Simulation summary

compound; case; method; average nearest-neighbor distance [angstrom]; geometric slab thickness excluding atomic radii [angstrom]; smallest interatomic separation [angstrom]
B2 RuTi (110) surface; 6.5 Å film; GGA-PBE; 2.618; 4.333; 2.577